{"compound": "pseudomorphic Mo on bare cubic TaN(100)", "method": "GGA-PBEsol", "remark": "the same calculation in r2SCAN+rVV10 missed its lab check on wetting; a layer relaxed to another structure in this method; a soft, vacancy-free slab, unlike the real crystal", "energy change per atom on transferring metal from its unstrained bulk to monolayer 3 [eV]": 0.06}